First-principles data

DFT (LDA) run on monoclinic LaTaO4, Cd-for-Ta substitution (Cd_Ta), 1 in 4 finished: total magnetic moment per cell = 1 Bohr magnetons, highest spin moment of any atom = 0.428 Bohr magnetons
LAK run on rhombohedral Y3LaO6 in R-3, no. 148 finished: mh* (harmonic average over directions) = 1.977 m_e
hybrid DFT (HSE06) run on monoclinic La2PtGa in P2_1/m, no. 11, (010) surface plane, 10.8 Å film finished: calculated electronic band gap = 0.0 eV
DFT (r2SCAN) run on tetragonal Li2SrSnSe4 in I-42m, no. 121, (100) surface plane, 10.5 Å film finished: E_vac − E_CBM = 4.1 eV
DFT (PBEsol) run on monoclinic Pd5Se in C2/m, no. 12, (100) surface plane, 7.7 Å film finished: work function Φ = 4.9 eV
DFT (r2SCAN) run on trigonal TiMo3Ga2C2 in P3m1, no. 156, (11-20) surface plane, 4.5 Å film finished: density of states within about 0.2 eV of the Fermi energy = 0.580 states/eV per atom
DFT (r2SCAN) run on La12PdAuIn4 in P-62m finished: volume per atom = 32 Å³ per atom
PBEsol+SOC run on tetragonal VCr5Pd2 in P-4m2, no. 115 finished: density of states within about 0.4 eV of the Fermi energy = 1.385 states/eV per atom, excess enthalpy over a mechanical mixture of Pm-3n V3Pd and Pm-3n Cr3Pd = -0.107 meV atom⁻¹